Computed values

HSE06 at r2SCAN's lattice run on monoclinic ZrO2 (P21/c), Sc_{Zr}-Cl_{O} associate, charge +2, at a 3-fold site of O, C1 symmetry finished: bond length Cl-O (at the defect) = 1.670 Å
r2SCAN+rVV10 run on adsorbate-free β-Ga2O3(010), Cl atom (bonded to O of the surface) of reacted Cl2 (split into Cl (on O) and Cl (on Ga)), coverage 0.73 per nm² (remark: the surface is metastable, as it has a lower form; other products may be lower) finished: bond length Cl-O (to the surface) = 1.69 Å, height above the adsorbate-free surface's top heavy atom = 1.4 Å